Simulation summary

| Formula | Case | Method | Remark | Result |
|---|---|---|---|---|
| a free-standing (011) film of 6 cation layers cut from polar orthorhombic (Pca21) ZrO2 | polar axis c, with 1 × (F⁻ added on the positive face and O replaced by F on the negative face) per 38 Å² cell | PBEsol on r2SCAN+rVV10 geometries | not checked against measurements; the bare film is only metastable | energy change from the bare film (per pair of charges put on the faces, taking up HF and giving off H2O, negative if favorable) -3.846 eV |
| free-standing Hf0.5Zr0.5O2 slab (parent phase: tetragonal P42/nmc, orientation: (110), cation layers: 6) | indexed on a 3.6 × 3.6 × 5.2 Å cell, Hf and Zr in alternate planes, with 1 HCl taken up on each face per 26 Å² cell | r2SCAN on r2SCAN+rVV10 geometries | not checked against measurements; the bare film is only metastable; it may have no barrier to the lower form; only metastable | energy change from the bare film (per HCl taken up, negative if favorable) -1.710 eV |